DFT results

Within PBEsol, NdAu2Si2 [I4/mmm] (remark: not the ground state) is found to have a magnetic moment of 0.68 μB per atom.
MnNaP(100) surface [P4/nmm] (9.4-Å-thick slab) was studied in LDA, where its magnetic moment equals 0.62 μB per atom.
FeNi(11-20) surface [P-6m2] (7.4-Å-thick slab) was studied in PBE, where its magnetic moment equals 1.72 μB per atom.
Within PBEsol, rutile O$_2$V [P4$_2$/mnm] is found to have a magnetic moment of 0.33 μB per atom.